compound & case & method & remark & ΔE$_{elec}$ of reaction [eV] & Gibbs reaction energy at 200 °C, all gases at 1 bar each [eV] & Gibbs reaction energy at 300 °C, all gases at 1 bar each [eV] & Gibbs reaction energy at 400 °C, all gases at 1 bar each [eV] \\
\hline
reaction Ru(C6H6)(tmm)(g) + 4 NH3(g) → Ru(s) + C6H6(g) + 4 HCN(g) + 7 H2(g) & tmm: trimethylenemethane & RPBE//rev-vdW-DF2 & this method missed its lab check, putting depositions too far uphill & 6.41 & 0.35 & -0.58 & -1.53 \\
conversion of one MoF$_6$(g) with 3 HCOOH(g) to Mo(s), releasing 3 CO$_2$(g) and 6 HF(g) & - & optB88-vdW//rev-vdW-DF2 & this method missed its lab check, putting depositions too far uphill & 1.77 & -1.57 & -2.22 & -2.88 \\
reaction Rh(acac)(CO)2(g) + 3/2 N2H4(g) → Rh(s) + 3 HCN(g) + 4 CO(g) + 5 H2(g) & acac: acetylacetonate & optB88-vdW//rev-vdW-DF2 & this method missed its lab check, putting depositions too far uphill & 7.64 & -0.24 & -1.56 & -2.90 \\
reaction MoF$_5$(gas) + 13/4 SiH$_3$N(CH$_3$)$_2$(gas) ⟶ MoSi$_2$(solid) + 5/4 SiF$_4$(gas) + 13/4 CH$_3$NCH$_2$(gas) + 13/2 H$_2$(gas) & - & RPBE//rev-vdW-DF2 & this method missed its lab check, putting depositions too far uphill & -2.66 & -6.92 & -7.66 & -8.41 \\